Calculations on monoclinic indium telluride (In₃Te₄) in C2/m with PET-OMat-S (machine-learned potential) yield a formation energy from the elements of -0.3 eV atom⁻¹. Calculations on orthorhombic YCuAlGa intermetallic in Cmc2₁ with DFT-PBEsol yield a formation energy from the elements of -0.5 eV atom⁻¹. Calculations on ZrTe in P63mc with vdW-DF-cx yield a formation energy from the elements of -0.3 eV atom⁻¹. Calculations on trigonal Mg₂Pb₂SSe₃ in P3m1 with DFT (LDA) (remark: doubtful: it includes the strain energy of another functional's geometry) yield a formation energy from the elements of -0.8 eV atom⁻¹. With DFT-PBEsol, we obtain for hexagonal yttrium ruthenium gallium germanide (Y₃RuGa₃Ge₂) in P6̄2m a formation energy from the elements of -0.8 eV atom⁻¹. With rev-vdW-DF2, we obtain for tetragonal ordered CoS₀.₂₅Te₀.₇₅ in P4mm a formation energy from the elements of -0.2 eV atom⁻¹. Calculations on monoclinic HgLi₂SiS₃Se in Cm (Cm ordering, 50% unlike pairs) with hybrid DFT (HSE06) yield a formation energy from the elements of -0.9 eV atom⁻¹. With r2SCAN+D3(BJ), we obtain for VTaCS2 in P3m1 a formation energy from the elements of -1.0 eV atom⁻¹. With PET-OMat-S (machine-learned potential), we obtain for trigonal hafnium zirconium ruthenium nitride (HfZrRu₂N₄) in P3m1 (remark: doubtful: it includes the strain energy of another functional's geometry) a formation energy from the elements of -0.6 eV atom⁻¹. Calculations on monoclinic Co₄Ni₃Cu intermetallic in P2/m with MACE-MPA-0 (machine-learned potential) yield a formation energy from the elements of 0.0 eV atom⁻¹. Calculations on monoclinic Bi₄Pb₄Se₅Te₅ in Pm with r2SCAN+rVV10 yield a formation energy from the elements of -0.4 eV atom⁻¹. Calculations on trigonal TaLaSbO₆ in P312 with vdW-DF-cx yield a formation energy from the elements of -2.7 eV atom⁻¹. With mBEEF, we obtain for orthorhombic InCu₅Sn₂ intermetallic in Pmm2 (remark: doubtful: it includes the strain energy of another functional's geometry) a formation energy from the elements of 0.0 eV atom⁻¹. With hybrid DFT (HSE06), we obtain for hexagonal barium yttrium silicide (BaYSi₄) in P6/mmm (remark: doubtful: it includes the strain energy of another functional's geometry) a formation energy from the elements of -0.4 eV atom⁻¹. With DFT (LDA), we obtain for tetragonal CdZnCu₂Mg₄Ba₂ in P4mm (remark: doubtful: it includes the strain energy of another functional's geometry) a formation energy from the elements of 0.0 eV atom⁻¹. With DFT (r2SCAN), we obtain for tetragonal SnAl₄SiTe₂ in I4̄ a formation energy from the elements of -0.2 eV atom⁻¹.